| Formula | Space group | System | Theory | Remark | Result |
|---|---|---|---|---|---|
| TaLaBa2O6 | R-3 | Cd substituting for La, 1 in 4 | HSE | - | calculated widest band gap in the vicinity of the Fermi level 4.461 eV; highest spin magnetic moment among all atomic sites 0.110 μB |
| Gd4Sb3 | I-43d | P substituting for Sb, 1 in 12 | GGA-PBEsol | - | near-Fermi-level density of states (DOS, window half-width ≈ 0.4 eV) 2.804 states/eV per atom; spin polarisation of the electronic states near the Fermi level -74.31 %; net magnetic moment of the simulation cell (spin only) 119.6 μB; highest spin magnetic moment among all atomic sites 7.244 μB |
| CuBaSb | P6_3/mmc | - | HSE | - | calculated widest band gap in the vicinity of the Fermi level 0.360 eV; calculated highest occupied to lowest unoccupied eigenvalue gap 0.360 eV |
| zinc-blende HgTe | - | Sb substituting for Hg, 25% Sb | r²SCAN | doubtful | refractive index n (λ = 193 nm) 1.444 |